Computed values

We ran PET-OMAD-S+D3(BJ) (machine-learned potential) on KLaAg2I6 (space group R3) and found that its lowest optical phonon at the zone centre (negative if imaginary) is -43.04 cm⁻¹.
We ran r2SCAN meta-GGA on orthorhombic PdSr2O4 (space group Cmmm) and found that its lowest optical phonon at the zone centre (negative if imaginary) is 96.05 cm⁻¹.
We ran WC on orthorhombic GaSbNAs (space group Pmn2_1) and found that its volume is 20 Å³/atom.
We ran PET-MAD-S 1.6 (machine-learned potential) on cubic Sr3SbBr3 (space group Pm-3m) and found that its volume is 38 Å³/atom.
We ran r2SCAN meta-GGA on tetragonal IrBa2O4 (space group I4/mmm) (ε_biax = +1% in the (110) plane, all other strains zero) and found that its density of states within about 0.2 eV of the Fermi level is 0.520 states/eV per atom, its energy relative to the unstrained cell is 2.618 meV/atom and its mean in-plane stress, positive in tension is 2.624 GPa.
When trigonal Sn2CaTe3 (space group P-3m1) is calculated with TM, the hole mass (harmonic mean over directions) is 0.129 m_e.
When Zr2VTa (space group R-3m) is calculated with r2SCAN meta-GGA (remark: not the ground state), the magnetic moment is 0.0 μB/atom.
We ran PET-OMat-S (machine-learned potential) on NiAg3In2 (space group P-3m1) and found that its formation energy is 0.0 eV/atom.
When monoclinic YHOSe (space group P2_1/m) is calculated with r2SCAN meta-GGA, the mean electronic relative permittivity is 4.994 and the long-wavelength refractive index (mean over directions) is 2.235.
We ran rVV10 on monoclinic GaTaSeCl4 (space group C2) and found that its computed band gap is 1.8 eV.
When orthorhombic AgYBaSTeSe (space group Cmc2_1) is calculated with GGA-PBEsol, the electron effective mass is 0.52 m_e.
We ran GGA-PBEsol on tetragonal PbZnCu2S4 (space group I-42m) and found that its lowest optical phonon at the zone centre (negative if imaginary) is 68.10 cm⁻¹.
When cubic GaCuIrTi (space group F-43m) is calculated with MS0, the volume is 14 Å³/atom.
When monoclinic Al2InScN4 (space group P2/m) (ε_biax = +2% in the (001) plane, all other strains zero) is calculated with M06, the computed smallest direct gap is 3.669 eV.
When cubic BiCoZr (space group F-43m) (+2% uniaxial strain parallel to [110]) is calculated with DSH+SOC, the computed smallest direct gap is 1.366 eV.
We ran MACE-MPA-0 (machine-learned potential) on cubic NbAlPbSrO6 (space group F-43m) and found that its volume is 12 Å³/atom.
When Mo2O3 (space group R-3c) (+1.5% uniaxial strain along [11-20]) is calculated with r2SCAN meta-GGA, the density of states within about 0.2 eV of the Fermi level is 0.142 states/eV per atom.
We ran PBEsol+DMFT on tetragonal Al4Ti2Hf (space group I4/mmm) and found that its largest lasting moment of a d shell in the paramagnet is 0.249 μB, its largest instantaneous moment of a d shell is 1.664 μB and its mass enhancement of the quasiparticles is 1.183.
When TiRh7 (space group Fm-3m) (+2% biaxial strain in the (001) plane) is calculated with WC, the density of states within about 0.2 eV of the Fermi level is 0.933 states/eV per atom.
When rhombohedral barium hexafluorogermanate (space group R-3) is calculated with PET-MAD-S 1.6 (machine-learned potential), the lowest optical phonon at the zone centre (negative if imaginary) is 76.07 cm⁻¹.
We ran HSE12 on orthorhombic Sn2Ga2Mg4CaSr (space group Amm2) and found that its volume is 25 Å³/atom.
When TiMo2 (space group Cmme) is calculated with GGA-PBEsol, the density of states within about 0.2 eV of the Fermi level is 1.206 states/eV per atom, the Drude plasma energy (mean over directions) is 5.983 eV and the resistivity times mean free path, ρλ (mean over directions) is 6.663 10⁻¹⁶ Ω m².
When monoclinic Cs2H2S (space group C2/c) is calculated with r2SCAN meta-GGA, the lowest optical phonon at the zone centre (negative if imaginary) is 31.67 cm⁻¹, the mean electronic relative permittivity is 3.428 and the long-wavelength refractive index (mean over directions) is 1.852.
We ran rVV10 on monoclinic PtTiSTe3 (space group Pm) and found that its lowest optical phonon at the zone centre (negative if imaginary) is 71.38 cm⁻¹.